1. Mg$_4$TeSe$_3$ (I$\bar{4}$2m): a fit to the RPA's screening (on r2SCAN's bands) inverse range of the screening 1.13 Å⁻¹
2. Li$_2$BeH$_4$ (lithium tetrahydroberyllate) (R$\bar{3}$): a fit to the RPA's screening (on r2SCAN's bands) inverse range of the screening 1.16 Å⁻¹
3. Cs2KP (Pmmn): a fit to the RPA's screening (on r2SCAN's bands) inverse range of the screening 1.10 Å⁻¹
4. InGaSe$_3$ (R3m): a fit to the RPA's screening (on r2SCAN's bands) inverse range of the screening 1.21 Å⁻¹
5. Li(NH3)Cl (Cmc21): a fit to the RPA's screening (on r2SCAN's bands) inverse range of the screening 1.27 Å⁻¹
6. NaAl$_3$P$_2$Se$_2$ (P$\bar{4}$m2): a fit to the RPA's screening (on r2SCAN's bands) inverse range of the screening 1.16 Å⁻¹
7. Cs$_2$SbBrCl$_4$ (Cm): a fit to the RPA's screening (on r2SCAN's bands) inverse range of the screening 1.20 Å⁻¹
8. Ra$_2$BaAg$_3$P$_3$ (P$\bar{6}$2m): a fit to the RPA's screening (on r2SCAN's bands) inverse range of the screening 1.25 Å⁻¹
9. ZnTe (zinc telluride): a fit to the RPA's screening (on r2SCAN's bands) inverse range of the screening 1.18 Å⁻¹
10. Hg4OF2 (I-42d): a fit to the RPA's screening (on r2SCAN's bands) inverse range of the screening 1.25 Å⁻¹
11. Ca2CN (C2/m): a fit to the RPA's screening (on r2SCAN's bands) inverse range of the screening 1.29 Å⁻¹
12. α-quartz silica: a fit to the RPA's screening (on r2SCAN's bands) inverse range of the screening 1.41 Å⁻¹